formula & symmetry & system & functional & atomic volume [Å³/atom] \\
\hline
RuOS & Pmn2₁ & (001) biaxial strain, ε = +1.6% & DFT (PBE) & 12.6 \\